crystal & symmetry & case & theory & a$_{iso}$(¹¹B) [MHz] & b(¹¹B) (A∥ = a + 2b) [MHz] & ¹¹B quadrupolar coupling constant C$_Q$ [MHz] & atomic spin population (Voronoi partitioning) [electrons] \\
\hline
BN & F-43m & interstitial B, charge 0, spin 1/2, about C2v symmetry, nucleus: B with 3 N at 1.54 to 1.57 Å and 1 B at 1.55 Å, 2.33 Å from the atom with the most spin, mean of 2 alike & PBEsol on HSE06 geometries & 81.6 & 15.4 & -1.66 & 0.131 \\